diamond (carbon), Ni on a lattice site (Ni_C), net charge -2, S = 1 spin state, roughly trigonal (C_3v) by HSE06 -> net spin on all the C atoms 0.80 electrons, net spin on all the Ni atoms 1.20 electrons
4H-silicon carbide, F substitutional on C paired with a vanadium substitutional on Si, 4H, q = +3, S = 1/2, C(k) and Si(k) sites, approximately C1 symmetry by HSE06 -> net spin on all the C atoms -0.01 electrons, net spin on all the F atoms 0.00 electrons, net spin on all the Si atoms 0.03 electrons, net spin on all the V atoms 0.98 electrons